First-principles data

compound, space group, method, result
ordered SnI₁.₅Cl₀.₅, C2/m, r2SCAN+rVV10, average atomic basin volume of tin from Bader analysis 24.8 Å³; average atomic basin volume of iodine from Bader analysis 45.9 Å³; average atomic basin volume of chlorine from Bader analysis 30.3 Å³
AgS₂Cl, C2/m, r2SCAN+rVV10, average atomic basin volume of silver from Bader analysis 18.1 Å³; average atomic basin volume of sulfur from Bader analysis 21.3 Å³; average atomic basin volume of chlorine from Bader analysis 28.8 Å³